r²SCAN gives O4SiTi in P21/c a mean Ti-site bond distance (CN = 6) of 1.949 Å. rev-vdW-DF2 gives S4SnTi in C2/m a mean Ti-site bond distance (CN = 6) of 2.461 Å. LDA gives MoN2Ti in P63/mmc (remark: doubtful) a mean Ti-site bond distance (CN = 6) of 2.142 Å. PBE+D3(BJ) gives S7SeTi4 in Pm a mean Ti-site bond distance (CN = 6) of 2.426 Å. r2SCAN+D3(BJ) gives Nb2Ti2Se5Te3 in Pm a mean Ti-site bond distance (CN = 6) of 2.663 Å. PBEsol predicts that Ti3GeO8 in P2 has a mean Ti-site bond distance (CN = 6) of 1.962 Å. LDA predicts that Hf3Se8Ti in C2/m has a mean Ti-site bond distance (CN = 6) of 2.529 Å. PBE gives HfTi2C3 in C2/m a mean Ti-site bond distance (CN = 6) of 2.207 Å.